DFT results

r2SCAN+rVV10 run on wurtzite Al0.67Sc0.33N(0001) film sandwiched between Ti-terminated TiN(111) electrodes under short-circuit conditions, 8 cation planes thick, ordered alloy with zigzag chains of the rarer cation, rock-salt TiN strained to fit the film, abrupt single-domain model, with Sc in place of all the outermost cations at its top interface, polarized away from the top interface, at the interface that the polarization points away from (remark: not checked against measurements; the electrode is strained by up to 5.6%; the film reconstructed here) finished: areal density of contacts from the film's N to the electrode's Ti = 25.3 per nm², shortest length of contacts from the film's N to the electrode's Ti = 1.95 Å, mean length of contacts from the film's N to the electrode's Ti = 2.15 Å, areal density of contacts from the film's Sc to the electrode's Ti = 43.4 per nm², shortest length of contacts from the film's Sc to the electrode's Ti = 2.78 Å, mean length of contacts from the film's Sc to the electrode's Ti = 3.31 Å